Simulation summary

Task: estimate the r2SCAN result for trigonal RhAgTeO6 (No. 163).
Answer: field gradient Vzz (Ag) -3.48 ×10²¹ V/m², field gradient's asymmetry (Ag) 0.74, field gradient Vzz (Rh) -7.50 ×10²¹ V/m², field gradient's asymmetry (Rh) 0.03, field gradient Vzz (Te) 6.35 ×10²¹ V/m² and field gradient's asymmetry (Te) 0.38

Task: estimate the r2SCAN result for tetragonal OsCsO4 (No. 88).
Answer: hole mass (in the ab plane) 12 m_e

Task: estimate the r2SCAN result for Y2Sc6O (I4/mmm).
Answer: states at the Fermi level 1.21 per eV per atom

Q: What does r2SCAN+rVV10 give for monoclinic C3H2N2O3 (No. 14)?
A: The formation energy is -0.68 eV/atom.

Q: What does r2SCAN give for monoclinic Al6MgO10 (No. 8)?
A: The hole mass (along a) is 1.4 m_e and the hole mass (along b) is 8.7 m_e.

Task: estimate the r2SCAN result for orthorhombic PdTi4C2 (No. 63).
Answer: mean Bader basin volume (Ti) 9.9 Å³, mean Bader basin volume (Pd) 23.8 Å³ and mean Bader basin volume (C) 13.8 Å³

Task: estimate the r2SCAN result for tetragonal Pd2TaTi (No. 123).
Answer: colour CIELAB (L*) 80, colour CIELAB (a*) 2, colour CIELAB (b*) 11 and colour CIELAB (C*) 11

Q: What does r2SCAN+rVV10 give for orthorhombic InSrK2As2 (No. 26)?
A: The band centre from the Fermi level (filled shells, As 4s) is -10.50 eV, the electrons per atom (filled shells, As 4p) is 4.4 and the band centre from the Fermi level (filled shells, As 4p) is -2.22 eV.

Task: estimate the r2SCAN result for hexagonal IrZr6Se2 (No. 189).
Answer: mean Bader charge (Zr) 0.99 e, mean Bader charge (Ir) -2.65 e and mean Bader charge (Se) -1.65 e

Q: What does r2SCAN give for orthorhombic Al4CaBaO8 (No. 44)?
A: The distance to the next valence band is 0.04 eV.

Task: estimate the r2SCAN result for tetragonal AlPS4 (aluminium thiophosphate) (No. 82).
Answer: elastic constant (C16) 1.8 GPa

Q: What does r2SCAN give for orthorhombic AlTb2 (No. 62)?
A: The resistivity times mean free path along worst axis is 32.5 ×10⁻¹⁶ Ω m².

Q: What does r2SCAN+rVV10 give for C5H5Cl2CuNO (P21/c)?
A: The calculated band gap is 1.31 eV.

Task: estimate the r2SCAN result for rhombohedral Sn2ZnNi4Y (No. 166).
Answer: field gradient Vzz (Y) -1.76 ×10²¹ V/m², field gradient's asymmetry (Y) 0.00, field gradient Vzz (Zn) -0.71 ×10²¹ V/m², field gradient's asymmetry (Zn) 0.00, quadrupole coupling size (Zn) 2.10 MHz and highest NQR line (Zn) 0.631 MHz

Task: estimate the r2SCAN+U+rVV10 result for FeC2O4·2H2O (C2/c).
Answer: formation energy -1.24 eV/atom

Task: estimate the r2SCAN result for monoclinic Ag5Pt6 (No. 12).
Answer: absorption of a small sphere in water (400 to 700 nm) 17 μm²/μm³ and absorption of a small sphere in water (700 to 1350 nm) 3.4 μm²/μm³

Task: estimate the r2SCAN result for tetragonal AlCd2NaO4 (No. 121).
Answer: calculated least direct gap 2.11 eV

Q: What does r2SCAN give for orthorhombic Ga4CuSr (No. 63)?
A: The reflectance (450 nm) is 69 %, the reflectance (550 nm) is 73 %, the reflectance (633 nm) is 74 % and the reflectance (650 nm) is 74 %.

Q: What does r2SCAN give for CaRuGa4 (Pmma)?
A: The calculated band gap is 0.00 eV.

Task: estimate the r2SCAN result for orthorhombic FeTa3B7 (No. 63).
Answer: plasma frequency 3.60 eV, rms Fermi velocity 4.49 ×10⁵ m/s, resistivity times mean free path 18.9 ×10⁻¹⁶ Ω m², lowest plasma frequency 3.23 eV, highest plasma frequency 4.13 eV and resistivity times mean free path along best axis 15.6 ×10⁻¹⁶ Ω m²

Task: estimate the r2SCAN+U result for triclinic Cr2Mn3Li5O10 (No. 2).
Answer: electrons per atom (filled shells, Mn 3d) 5.0, band centre from the valence band top (filled shells, Mn 3d) -3.87 eV, electrons per atom (filled shells, Cr 3d) 4.1, band centre from the valence band top (filled shells, Cr 3d) -2.11 eV, electrons per atom (filled shells, O 2p) 5.1 and band centre from the valence band top (filled shells, O 2p) -3.48 eV

Q: What does r2SCAN+U give for triclinic NiBaB2O5 (No. 1)?
A: The electron mass (at 9° from [1−10]) is 13 m_e and the electron mass (at 21° from the normal to the ab plane) is 43 m_e.

Task: estimate the r2SCAN result for monoclinic PdTl2F8 (No. 12).
Answer: nearest neighbours (Pd–F) 2.09 Å and nearest neighbours (Tl–F) 2.10 Å

Task: estimate the r2SCAN result for orthorhombic InAu3Ca4 (No. 47).
Answer: formation energy -0.74 eV/atom